We ran DFT-PBEsol on trigonal CrTiSi3C5 (space group P3m1, trigonal) (-1% biaxial strain in the (0001) plane) and found that its min. optical phonon freq. at Γ (imag. as negative) is 72.35 1/cm. We ran PET-OMat-S (machine-learned potential) on trigonal CsKNaSb (space group P-3m1, trigonal) (-4.5% uniaxial strain along [11-20], other dimensions held) and found that its min. optical phonon freq. at Γ (imag. as negative) is 32.19 1/cm. We ran DFT (LDA) on cubic TiAuIn (space group F-43m, cubic) and found that its min. optical phonon freq. at Γ (imag. as negative) is 174.1 1/cm. We ran PET-OMAD-S (machine-learned potential) on trigonal SrLaAg2Ga2 (space group P-3m1, trigonal) (-1.2% uniaxial strain along [11-20]) (remark: doubtful: it relaxed to a cell whose proportions differ from the given one's by over 8%) and found that its min. optical phonon freq. at Γ (imag. as negative) is 70.60 1/cm. When tetragonal Pt2Si (space group I4/mmm, tetragonal) is calculated with DFT-PBEsol, the min. optical phonon freq. at Γ (imag. as negative) is 137.4 1/cm. When tetragonal TiCu2Ga (space group P4/mmm, tetragonal) is calculated with PET-MAD-S 1.6 (machine-learned potential), the min. optical phonon freq. at Γ (imag. as negative) is 125.0 1/cm. We ran HISS on orthorhombic TaRh (space group Pmma, orthorhombic) and found that its min. optical phonon freq. at Γ (imag. as negative) is 24.61 1/cm. When tetragonal Ba2VS2Se2 (space group I4/mmm, tetragonal) is calculated with DFT-PBEsol, the min. optical phonon freq. at Γ (imag. as negative) is 57.96 1/cm. We ran PET-OMat-S (machine-learned potential) on tetragonal BaSiN2 (space group I-42d, tetragonal) (+2.4% biaxial strain in the (110) plane, other dimensions held) and found that its min. optical phonon freq. at Γ (imag. as negative) is 87.90 1/cm. We ran DFT-r2SCAN on CuMgAs (space group P63mc) and found that its min. optical phonon freq. at Γ (imag. as negative) is 34.02 1/cm. We ran PET-OMat-S (machine-learned potential) on MoRh (space group P2/m) and found that its min. optical phonon freq. at Γ (imag. as negative) is 110.4 1/cm. When rhombohedral CaReF6 (space group R-3, rhombohedral) (+2% biaxial strain in the (11-20) plane) is calculated with HSEsol, the min. optical phonon freq. at Γ (imag. as negative) is 23.17 1/cm.